compound  symmetry  system  method  remark  result
hexagonal aluminum nitride (AlN)  P6_3mc  N knock-on, wurtzite, PKA bonded to 4 Al, 192-atom supercell at 0 K, recoil direction [-0.37 1 -0.63 0.32], 20° from the direction to a bonded neighbor, impact parameter 0.7 Å with the Al atom 1.8 Å ahead, single trajectory at a PKA energy of 39.1 eV  r2SCAN molecular dynamics  -  potential energy increase ΔU with respect to the ideal lattice after 2.42 fs 5.70 eV; potential energy increase ΔU with respect to the ideal lattice after 3.41 fs 12.83 eV; potential energy increase ΔU with respect to the ideal lattice after 5.59 fs 19.78 eV; potential energy increase ΔU with respect to the ideal lattice after 7.84 fs 9.42 eV; potential energy increase ΔU with respect to the ideal lattice after 11.87 fs 13.39 eV; potential energy increase ΔU with respect to the ideal lattice after 17.14 fs 16.16 eV
low-cristobalite SiO2(101) (single-silanol coverage: 4.9 nm⁻²)  -  gain peak (mostly the O-H stretch of OH bonded to Si; the higher in wavenumber of 2 such) in the infrared difference spectrum (after less before, reacting groups only, field normal to the surface, 20 cm-1 line width) of the step O-Hf(C5H5)(NMe2)2* → O-HfH(C5H5)(NMe2)* + MeN=CH2 (earlier: HfCp(NMe2)3 binds at O-H and loses NMe2 as HNMe2), simulation cell of 1.6 nm²  r2SCAN+rVV10  such values missed their lab check in r2SCAN+rVV10; the product may have lower forms  ν̃_harm 3542 cm^-1
elementary step cyclo[CH2CH2CH2CHCH2CH2CHCH]* → 1,5-COD* + H* over Rh(211)  -  cod: 1,5-cyclooctadiene  optB88-vdW//rev-vdW-DF2  the same calculation in rev-vdW-DF2 missed its lab check  activation energy from the adsorbed reactant 0.26 eV
gas-phase reaction Te(OiPr)2 + NH3 → Te(NH2)(OiPr) + iPrOH  -  -  ωB97M-V//PBE0-D3(BJ)  not checked against measurements; the barrier from the reactants' complex may be much higher  one-step enthalpic barrier at 298 K, measured from the isolated reactants 80.2 kJ/mol; Gibbs free energy of activation at 298 K and 1 bar (one step, relative to separated reactants) 126 kJ/mol; Gibbs free energy of activation at 500 K and 1 bar (one step, relative to separated reactants) 158 kJ/mol; Gibbs free energy of activation at 700 K and 1 bar (one step, relative to separated reactants) 190 kJ/mol
cubic iridium (Ir)  Fm-3m  Pd_Ir at the ISF on the (111) plane  RPBE on r2SCAN geometries  not checked against measurements  E_seg at the site nearest the fault plane, negative for binding -0.120 eV
Cl at the coincidence interface of Ir(111) with bcc Ta(110)  -  1 solute per 0.77 nm², 6:5 surface unit cell match, twist angle 19.5°, Ta strain 0.8% and -1.3%  PBEsol  not checked against measurements; an idealized interface, with no sites tried inside the Ta  lowest segregation energy, referenced to a substitutional site in bulk Ir (negative values favour segregation) -2.10 eV
bare tungsten(110)  -  reaction Hf(NMe2)4 → C8H23HfN4* + H* (by C-H scission; Hf(NMe2)4 = tetrakis(dimethylamido)hafnium) at a full inhibitor layer of trimethoxy(propyl)silane (bound by Si(nPr)(OMe)3 → SiC5H13O2* + CH2O* + ½ H2; 2.0 per nm²), supercell area of 1.48 nm²  optB88-vdW//r2SCAN+rVV10  not checked against measurements; an unconfirmed saddle; the inhibitors move aside, over an unknown barrier  ΔETS (vs. separated reactants) 0.45 eV; activation barrier from the adsorbed state 1.54 eV; change in transition-state energy due to the inhibitor (inhibited − uninhibited, most favorable site on each) 3.37 eV
gaseous WF(OH)  -  name: fluoro(hydroxo)tungsten  PBE0-D3(BJ)//ωB97X-D3(BJ)  not checked against measurements; a ground state's spin is unsure  vertical IE 7.54 eV; adiabatic ionization potential 7.47 eV; electron affinity (vertical) 0.60 eV; electron affinity (adiabatic) 0.82 eV